Calculated properties

1. rock-salt MgO, Mn_Mg defect, charge state 0, 5 unpaired spins: DFT-HSE06 isotropic on-site force constant of Mn 12.1 eV/Å²
2. gas-phase dissociative ionization e⁻ + TiCl(OEt) → TiCl⁺ + OEt + 2 e⁻: B2GP-PLYP-D3(BJ)//ωB97X-D3(BJ) (remark: not checked against measurements; a structure keeps a stray imaginary mode) thermodynamic energy threshold E_thr at 0 K 11.91 eV
3. gaseous MoO2ClBr, name: bromochlorodioxomolybdenum: ωB97M-V//ωB97X-D3(BJ) (remark: not checked against measurements; unsure, as CCSD(T) disagrees) anion VDE 3.33 eV
4. Ru (No. 194), randomly distributed N interstitials, defect-to-lattice-site ratio 6.2:100: LDA on PBEsol geometries density of states at the Fermi level 0.80 states/(eV atom)
5. a-In–Ga–Zn–O with cation ratio In:Ga:Zn = 2:1:1, In atom (with a share of the trapped electrons; neighbours O at 2.10, 2.15, 2.15 and 2.18 Å; nearest metal In at 2.91 Å; 1.9 Å from the defect) at an O vacancy (charge 0; the missing O was bonded to 4 In; nearest metals In at 1.9 Å, In at 2.2 Å, In at 2.6 Å, In at 2.7 Å and Zn at 3.2 Å): DFT-r2SCAN (remark: not checked against measurements; a learned potential made the glass; with the core hole its sign may differ) In 1s binding energy shift in the initial-state approximation, relative to the In mean in the pristine film 0.11 eV, change in the atom's initial-state In 1s binding energy on introducing the defect -0.04 eV
6. aqueous [Mn(C2H8N2)(H2O)4]²⁺ ion, octahedral, sextet, ligand bound by 2 amine N; ligand, in any protonation state: ethylenediamine: B3LYP-D4/C-PCM with 12 explicit outer waters (remark: a structure keeps a stray imaginary mode) mean manganese–amine nitrogen bond length 2.266 angstrom, mean Mn–O(H2O) bond length 2.243 angstrom, number of hydrogen bonds accepted from the solute by outer-shell water molecules 10, hydrogen-bond number N_HB (donor: outer waters, acceptor: solute) 4
7. bare Ru(0001) versus amorphous HfO2 with 6.7 OH per nm², initial uptake of HfCl4 after the inhibitor 2,2,6,6-tetramethyl-3,5-heptanedione (enol) (100 Pa; a layer with a one-molecule gap in each cell wherever it stays), precursor at 10 Pa: transition-state theory on rev-vdW-DF2//r²SCAN+rVV10 (no better than guessing on published processes) (remark: this method missed its lab check on sticking probabilities; first steps on ideal surfaces, not a film's selectivity; one patch of a glass that a learned potential made; this approach missed its lab check on selectivity; uptake on Ru(0001) is rough) log10 of the relative uptake rate on Ru(0001) versus HfO2 at 150 °C 0.0
8. clean Ge(001)-2×1, reaction GeH2(g) → GeH2* (addition to dangling bonds; the Ge atom bridges the two sites) at the two atoms of one dimer (bare Ge and bare Ge), 2.56 nm² cell: r²SCAN+rVV10 (remark: this method missed its lab check on barriers; no saddle was found) reaction barrier referenced to the starting point of the path 0.00 eV
9. anatase TiO2 with 1 B for Ti and 1 Ta for Ti in 8 formula units, lowest arrangement found, stress-free, space group P1, the ideal anatase cell's axes a ≤ b: r²SCAN+rVV10 (remark: not checked against measurements) a 3.788 angstrom, cell length b 3.797 angstrom, unit-cell edge length c 9.489 angstrom, unit-cell volume per formula unit (V/Z) 34.10 Å3, largest absolute difference between a cell angle and 90° 1.5 °
10. amorphous InGaZnO4 of low density (5.24 g/cm³), O atom (neighbours Ga at 1.86 Å (which has 4 O), In at 2.03 Å (4 O), Zn at 2.14 Å (4 O); 2.02 Å from the defect) at an O vacancy holding one H (charge +1; as H on metal; the missing O was bonded to 1 In, 2 Ga and 1 Zn; nearest metals Ga at 2.0 Å, Ga at 2.0 Å, Zn at 2.1 Å, In at 2.4 Å and Zn at 3.7 Å): HSE06 on r²SCAN geometries (remark: such values missed their lab check; a learned potential made the glass; the structure isn't a minimum in HSE06; the sign means little, as η is near 1) ¹⁷O quadrupole coupling constant (C_Q) -5.40 MHz, EFG tensor asymmetry 0.99
11. amorphous ternary oxide containing indium and gallium in a mole ratio of 3 to 1, In atom (bonded to 5 O at 2.06 to 2.22 Å), pristine, quenched model 3: DFT-r2SCAN (remark: such values missed their lab check, which had only other elements; a learned potential made the glass) C_Q(¹¹⁵In) 185 MHz, EFG tensor asymmetry 0.71
12. reorganized amorphous Si3N4 surface with NH2 and NH terminations after HF adsorption to a coverage of 5.2 nm⁻², A = 1.16 nm² per surface cell: r²SCAN+rVV10 (remark: a rebuilt layer, which a real surface needn't reach; one patch of a glass that a learned potential made) total number of ruptured back bonds in the cell 7
13. gas-phase DEA reaction IrO2H2 + e⁻ → Ir(O)H2⁻ + O: PBE0-D3(BJ)//ωB97X-D3(BJ) (remark: not checked against measurements) thermodynamic energy threshold E_thr at 0 K 2.68 eV
14. Cu (Fm-3m), Al-H pair (Al on Cu's site and interstitial H), 108-site supercell, 2.03 Å apart, sharing 4 host neighbours, H beside 5 Cu: PBEsol on rescaled r²SCAN geometries (remark: not checked against measurements) binding energy E_b (positive values indicate an attractive interaction) -0.196 eV
15. Cu substituting for Al at the Σ9 (221)[1-10] symmetric tilt grain boundary in CsCl-type NiAl, one solute atom per 0.74 nm²: DFT-PBEsol (remark: not checked against measurements) segregation energy at the most stable site, relative to a substitutional site in bulk NiAl (negative = favorable segregation) -0.10 eV
16. clean Si(001)-2x1, Ge top layer, reaction Si2H6(g) → SiH3* + SiH3* (dissociative adsorption; the two halves go to neighbouring atoms of two dimers in one row) at whichever two nearby dimer atoms give the lowest path (bare Ge and bare Ge), lateral cell area of 2.36 nm²: r²SCAN+rVV10 (remark: not checked against measurements) E_ads before reaction (negative = bound) -0.57 eV, overall reaction energy, from the separated reactants to the product -1.77 eV, energy of the product at the best site found, relative to the separated reactants -2.01 eV
17. monoclinic HfO2 (P21/c), Cr on Hf's site: DFT-HSE06 shortest Cr–O bond length, q = -1 1.91 angstrom, Δr(Cr) from the lattice site, q = -1 0.26 angstrom, shortest Cr–O bond length, q = -2 1.96 angstrom, Δr(Cr) from the lattice site, q = -2 0.52 angstrom
18. monoclinic (P21/c) Hf0.5Zr0.5O2 with Mn on 6.25% of the cation sites and compensating vacancies on 3.12% of the O sites, stress-free, one quasi-random Hf15Zr15Mn2O62 cell: r²SCAN+rVV10 average Born effective charge of Mn 2.42 e, average Born effective charge of Hf 5.13 e, average Born effective charge of Zr 5.21 e, average Born effective charge of O -2.58 e
19. SiF3(ads) → SiF2(ads) + F(ads) on Ni-terminated δ-Ni2Si(100) (axes b < a < c): rev-vdW-DF2 (remark: not checked against measurements) reaction energy relative to isolated adsorbed species, without coadsorbate interactions 0.60 eV
20. wurtzite AlN:Zr with 18.8% cation-site substitution and 6.25% of cation sites vacant for charge compensation, unstressed, one Al36Zr9N48 SQS, +P to −P along the lowest unconstrained path located, 48 f.u. switched: DFT (LDA) (remark: not checked against measurements) ferroelectric switching energy barrier 60.2 meV per formula unit
21. stack of α-In2Se3-type Ga2Se3 (fourfold side up), α-In2Se3-type Ga2Se3 (fourfold side down) and α-In2Se3-type Ga2Se3 (fourfold side down) (bottom to top) in AcBbA BcCaB CaAbC stacking, atomic planes listed from the bottom, A/B/C for anions and a/b/c for cations: rev-vdW-DF2 with spin-orbit coupling (remark: not checked against measurements; rough, as the gap is nearly or fully closed) ⟨φ⟩_2 − ⟨φ⟩_1 (layer averages of the electrostatic potential at the atoms, numbered from the lowest layer) 86.6 mV, ⟨φ⟩_3 − ⟨φ⟩_2 (layer averages of the electrostatic potential at the atoms, numbered from the lowest layer) -804.4 mV
22. polar orthorhombic (Pca21) ZrO2 with La on 3.12% of the cation sites, Al on 3.12% of the cation sites and compensating vacancies on 1.56% of the O sites, stress-free, one quasi-random Zr30LaAlO63 cell: DFT-HSE06 (remark: not checked against measurements) lattice constant a 5.267 angstrom, b-axis length 5.050 angstrom, cell parameter c 5.104 angstrom
23. amorphous-phase Ga2O3, Ga atom (bonded to 4 O; 3.96 Å from the defect) at an O vacancy holding one H (charge -1; as H on metal; the missing O was bonded to 4 Ga; nearest metals Ga at 1.2 Å, Ga at 1.5 Å, Ga at 3.2 Å, Ga at 3.4 Å and Ga at 3.4 Å): LAK on r²SCAN geometries (remark: such values missed their lab check; a learned potential made the glass; metals trap two of the electrons, and in HSE06 such forms are almost never as stable as charge +1) ⁷¹Ga quadrupolar coupling constant C_Q 13.4 MHz
24. 2H-WSe2 (P63/mmc), C on Se's site: DFT-HSE06 (remark: a further charge may be stable) maximum stable charge state 0.00 e, lowest stable defect charge state -1 e
25. HfO2/SiO2 (both amorphous) between (001)-oriented TiN electrodes with O added at an areal density of 1.7 nm⁻², Ti atom (bonded to 5 N at 1.91 to 2.21 Å; 2.0 Å from the defect's centre; in the electrode's outer plane against the amorphous HfO2) at an O vacancy (2.1 Å into the amorphous HfO2 from the electrode's outer plane) in a stack: r²SCAN ΔSCF (remark: atoms' shifts narrowly missed their lab check; one small model of the interface; includes a wider rearrangement of the stack; atoms move off their sites) defect-induced shift in the Ti 2p binding energy of the same atom -0.06 eV
26. AlHF2* on Al/Rh-terminated RhAl(110): detailed balance with unit sticking on RPBE//rev-vdW-DF2 (remark: the same calculation in rev-vdW-DF2 missed its lab check on binding energies) log10 of the rate constant for desorption in s⁻¹ at 200 °C -4.1, log10 of the rate constant for desorption in s⁻¹ at 300 °C -0.4, log10 of the rate constant for desorption in s⁻¹ at 400 °C 2.1
27. gaseous C2HF3, name: trifluoroethylene: binary-encounter-Bethe (BEB) theory on Hartree-Fock orbitals with an ωB97M-V threshold (remark: not checked against measurements) total cross section for ionization by electron impact at 12 eV 0.154 Å², total cross section for ionization by electron impact at 15 eV 0.429 Å², total cross section for ionization by electron impact at 20 eV 0.936 Å², total cross section for ionization by electron impact at 30 eV 2.68 Å², total cross section for ionization by electron impact at 50 eV 4.83 Å², total cross section for ionization by electron impact at 70 eV 5.76 Å²
28. gaseous Si(CF3)F2, name: difluoro(trifluoromethyl)silicon: binary-encounter-Bethe (BEB) theory on Hartree-Fock orbitals with an ωB97M-V threshold (remark: not checked against measurements) maximum of the total ionization cross section σ_ion(E) for electron collisions 8.18 Å², electron impact energy at maximum σ_ion 117 eV
29. gas-phase reaction Si(NHMe)4 → Si(NHMe)3 + NHMe: ωB97M-V//PBE0-D3(BJ) (remark: not checked against measurements) bond dissociation enthalpy (BDE) at 298 K 451.7 kJ/mol, ΔG (298 K, 1 bar) 389 kJ/mol, ΔG (500 K, 1 bar) 346 kJ/mol, ΔG (700 K, 1 bar) 305 kJ/mol
30. isolated slab with 3 metal-atom layers built from bulk antipolar Pbca Hf0.5Zr0.5O2 in the (211) orientation, orientation given in the axes of a 10.0 × 5.2 × 5.1 Å cell, Hf planes alternating with Zr planes, both faces clean: r²SCAN+rVV10 (remark: the same calculation in HSE06 missed its lab check; the k-mesh can miss a band edge) mean bulk-based ionization potential (IP) of the top and bottom surfaces 7.49 eV
31. clean Mo(110), ordered monolayer of the phosphonic acid C18H39O3P (R-PO(OH)2 → RPO3H* + ½ H2, R = octadecyl), 2-molecule cell, 4.09 molecules/nm²: rev-vdW-DF2 (remark: this kind of calculation missed its lab check; such changes were mostly too negative) work function change upon coating -1.98 eV
32. a-In–Ga–Zn–O with cation ratio In:Ga:Zn = 10:1:1, In atom (bonded to 6 O at 2.12 to 2.31 Å), pristine, quenched model 2: LAK on r²SCAN geometries (remark: such values missed their lab check, which had only other elements; a learned potential made the glass) C_Q(¹¹⁵In) 165 MHz